{"formula": "Be₃Al", "sg": "P6̄m2, hexagonal", "xc": "AM05", "electronic DOS in a window of about ±0.2 eV centered on the Fermi energy [states/eV per atom]": 0.320, "average band velocity magnitude at EF [10⁵ m/s]": 8.163}
{"formula": "NiPt", "sg": "Pm-3m", "xc": "LDA", "electronic DOS in a window of about ±0.2 eV centered on the Fermi energy [states/eV per atom]": 1.740, "average band velocity magnitude at EF [10⁵ m/s]": 3.108}
{"formula": "CsCl-type SiRu", "case": "-1.6% (001) biaxial strain", "xc": "AM05+SOC", "electronic DOS in a window of about ±0.2 eV centered on the Fermi energy [states/eV per atom]": 0.110, "strain-induced change in total energy [meV per atom]": 12.47, "⟨σ∥⟩ (tension positive) [GPa]": -10.34}
{"formula": "ordered Zr₀.₅Ti₀.₅Si₀.₅Ge₀.₅", "sg": "Pm, monoclinic", "case": "at a pressure of 12 GPa", "xc": "PBEsol", "electronic DOS in a window of about ±0.2 eV centered on the Fermi energy [states/eV per atom]": 0.481}
{"formula": "TiPdSi₂", "sg": "Pmn2₁, orthorhombic", "case": "[100] axis strained uniaxially by +3%", "xc": "MS2", "electronic DOS in a window of about ±0.2 eV centered on the Fermi energy [states/eV per atom]": 0.423}
{"formula": "MoVC₂", "sg": "Pmma, orthorhombic", "xc": "WC", "electronic DOS in a window of about ±0.2 eV centered on the Fermi energy [states/eV per atom]": 0.624}
{"formula": "indium(I) oxide (In₂O)", "sg": "Pn3̄m, cubic", "xc": "PBE", "electronic DOS in a window of about ±0.2 eV centered on the Fermi energy [states/eV per atom]": 0.493}
{"formula": "NbAsBr", "case": "ultrathin sheet", "xc": "PBE", "electronic DOS in a window of about ±0.2 eV centered on the Fermi energy [states/eV per atom]": 1.024}